* a Si vacancy near the interface of HfO2/SiO2 on Si(110), 4.4 Å into the Si from interface 1, the upper (110) face of Si against SiO2, at a site bonded to 4 Si: DFT-HSE06 (remark: one site in one model) net spin magnetic moment in charge state +1 1 μ_B, nearest Si–Si spacing across the vacancy for q = +1 2.78 Å, maximum Hirshfeld spin moment on a single atom (Si), charge state +1 0.48 μ_B
* a Ga dangling bond (backed by three N) with Si in place of the Ga near the interface of SiO2 on GaN(1-100), 0.6 Å into the GaN from interface 1: DFT-HSE06 (remark: one site in one model) net spin magnetic moment in charge state +2 0.00 μ_B, d(Si–N), shortest bond of the Si atom, q = +2 1.680 Å, IAO atomic charge of Si for the defect in charge state +2 1.50 e
* vanadium on In's site in free-standing monolayer InSe: DFT-HSE06 (remark: such sites, shapes and spins missed their lab check) net spin magnetic moment (q = +1) 3 μ_B, V–Se bond length to the nearest neighbor (q = +1) 2.44 Å, Bader charge of the V atom in charge state +1 1.20 e, net spin magnetic moment (q = 0) 2 μ_B, V–Se bond length to the nearest neighbor (q = 0) 2.45 Å, Bader charge of the V atom in charge state 0 1.28 e
* an O vacancy near the interface of orthorhombic HfO2(100) on amorphous SiO2, 0.3 Å into the orthorhombic HfO2 from interface 1, at a site bonded to 2 Hf + 1 Si: DFT-HSE06 (remark: one site in one model) net spin magnetic moment in charge state +1 1 μ_B, nearest Hf–Hf spacing across the vacancy for q = +1 3.97 Å, maximum Hirshfeld spin moment on a single atom (Si), charge state +1 0.57 μ_B
* O vacancy with added H and F near the interface of Si4O5N2 on Si(001), 0.3 Å into the amorphous Si4O5N2 from interface 1: DFT-HSE06 (remark: one site in one model; its depth differs with its charge) net spin magnetic moment in charge state +1 1 μ_B, maximum Hirshfeld spin moment on a single atom (Si), charge state +1 0.55 μ_B
* an O vacancy with 2 N in place of 2 O beside it near the interface of amorphous HfO2 on amorphous In2O3, 1.0 Å into the amorphous HfO2 from interface 1: DFT-HSE06 (remark: one site in one model; involves a charge at which two N have bonded as N2 or its anion; the defect moves or rebonds away from this site; its depth differs with its charge) net spin magnetic moment in charge state +5 1 μ_B, maximum Hirshfeld spin moment on a single atom (N), charge state +5 0.42 μ_B
* O vacancy with added 2 H near the interface of SiO2 on relaxed Si0.5Ge0.5(001), 0.0 Å into the amorphous SiO2 from interface 1: DFT-HSE06 (remark: one site in one model; the passivant doesn't stay bonded at the defect) net spin magnetic moment in charge state +2 0.00 μ_B
* C on O's site with added H near the interface of amorphous SiO2 on β-Ga2O3(-201), 3.2 Å into the β-Ga2O3 from interface 1: DFT-HSE06 (remark: one site in one model) net spin magnetic moment in charge state +2 1 μ_B, maximum Hirshfeld spin moment on a single atom (C), charge state +2 0.42 μ_B
* regular Si atom (as a self-trapping site) near the interface of SiO2 on Si(110), 4.0 Å into the amorphous SiO2 from interface 2, at a site bonded to 4 O: DFT-HSE06 (remark: one site in one model) net spin magnetic moment in charge state 0 0.00 μ_B
* an O vacancy with added 2 F near the interface of nitrided SiO2 on the polar faces of 4H-SiC, 0.6 Å into the amorphous SiO2 from interface 2, the C face, (000-1), of 4H-SiC against nitrided SiO2: DFT-HSE06 (remark: one site in one model; its rebonding leaves an atom further out short of a bond; its depth differs with its charge) net spin magnetic moment in charge state -1 1 μ_B, maximum Hirshfeld spin moment on a single atom (C), charge state -1 0.60 μ_B
* nitrogen vacancy with added OH near the interface of Si₃N₄ on silicon(001), 0.1 Å into the Si from interface 1: DFT-HSE06 (remark: one site in one model; the passivant doesn't stay bonded at the defect) net spin magnetic moment in charge state 0 0.00 μ_B
* Se_N substitutional at a three-Ga-backed N dangling-bond site near the Al₂O₃/GaN(0001) interface, 1.2 Å into the GaN from interface 2, the N face, (000-1), of GaN against Al2O3: DFT-HSE06 (remark: one site in one model) net spin magnetic moment in charge state 0 0.00 μ_B, d(Se–Ga), shortest bond of the Se atom, q = 0 2.365 Å, IAO atomic charge of Se for the defect in charge state 0 -0.07 e
* C substituting for O, with H added, near the a-HfO₂/a-In₃GaZn₂O₈ interface, 2.5 Å into the amorphous In3GaZn2O8 from interface 1: DFT-HSE06 (remark: one site in one model) net spin magnetic moment in charge state +2 1 μ_B, maximum Hirshfeld spin moment on a single atom (C), charge state +2 0.44 μ_B
* F-on-Se substitutional defect in unsupported monolayer 2H-WSe₂ subjected to 2% equibiaxial compression: DFT-HSE06 (remark: such sites, shapes and spins missed their lab check) net spin magnetic moment (q = -1) 0.0 μ_B, F–W bond length to the nearest neighbor (q = -1) 2.21 Å, Bader charge of the F atom in charge state -1 -0.76 e
* interstitial H near the interface of Si3N4 on the polar faces of Al0.25Ga0.75N, 0.1 Å into the amorphous Si3N4 from interface 2, the N face, (000-1), of Al0.25Ga0.75N against Si3N4, bonded to 1 N at charge +1, bonded to 1 Si at charge -1: DFT-HSE06 (remark: one site in one model) net spin magnetic moment in charge state +1 0.00 μ_B, d(H–N), shortest bond of the H atom, q = +1 1.021 Å, IAO atomic charge of H for the defect in charge state +1 0.30 e
* interstitial O atom in the vicinity of the a-HfO₂/a-Al₂O₃ interface, 0.1 Å into the amorphous Al2O3 from interface 2, bonded to 1 Al + 2 Hf + 1 O at charge 0, bonded to 1 Al + 2 Hf at charge -2: DFT-HSE06 (remark: one site in one model) net spin magnetic moment in charge state 0 0.00 μ_B, nearest-neighbour distance of the O atom (O–O), q = 0 1.452 Å, IAO atomic charge of O for the defect in charge state 0 -0.41 e
* interstitial H atom in the vicinity of the a-ZrO₂/a-Al₂O₃ interface, 1.6 Å into the amorphous ZrO2 from interface 2, bonded to 1 O at charge +1, bonded to 2 Zr at charge -1: DFT-HSE06 (remark: one site in one model; its depth differs with its charge) net spin magnetic moment in charge state -1 0.00 μ_B, d(H–Zr), shortest bond of the H atom, q = -1 1.935 Å, IAO atomic charge of H for the defect in charge state -1 -0.25 e
* N substituting for O, with H added, near the a-Al₂O₃/a-In₃GaZn₂O₈ interface, 6.9 Å into the amorphous In3GaZn2O8 from interface 1: DFT-HSE06 (remark: one site in one model) net spin magnetic moment in charge state 0 0.00 μ_B
* substitutional Al on the Si site near the interface of SiO₂ on the polar faces of Al₀.₂₅Ga₀.₇₅N, 1.3 Å into the amorphous SiO2 from interface 2, the N face, (000-1), of Al0.25Ga0.75N against SiO2, at a site bonded to 1 N + 3 O: DFT-HSE06 (remark: one site in one model) net spin magnetic moment in charge state +1 0.00 μ_B, d(Al–O), shortest bond of the Al atom, q = +1 1.808 Å, IAO atomic charge of Al for the defect in charge state +1 1.33 e
* interstitial O atom in the vicinity of the a-Al₂O₃/a-InGaZnO₄ interface, 1.5 Å into the amorphous InGaZnO4 from interface 2, bonded to 1 In + 2 O at charge +2, bonded to 1 Al + 1 Ga + 1 In + 1 Zn at charge -2: DFT-HSE06 (remark: one site in one model; its depth differs with its charge) net spin magnetic moment in charge state -2 0.00 μ_B, d(O–Al), shortest bond of the O atom, q = -2 1.848 Å, IAO atomic charge of O for the defect in charge state -2 -0.88 e
* Ga-site vacancy close to the Al₂SiO₅/GaN(0001) interface, 1.5 Å into the GaN from interface 2, the N face, (000-1), of GaN against Al2SiO5, at a site bonded to 4 N: DFT-HSE06 (remark: one site in one model; the defect moves or rebonds away from this site) net spin magnetic moment in charge state +3 0.00 μ_B, nearest N–N spacing across the vacancy for q = +3 1.26 Å
* O vacancy with added NH near the a-Al₂O₃/a-SiO₂ interface, 0.6 Å into the amorphous Al2O3 from interface 1: DFT-HSE06 (remark: one site in one model) net spin magnetic moment in charge state +2 0.00 μ_B
* V_O–N complex near the a-SiO₂/a-InGaZnO₄ interface, 3.1 Å into the amorphous InGaZnO4 from interface 2: DFT-HSE06 (remark: one site in one model) net spin magnetic moment in charge state -1 0.00 μ_B, d(N–Ga), shortest bond of the N atom, q = -1 1.913 Å, IAO atomic charge of N for the defect in charge state -1 -1.17 e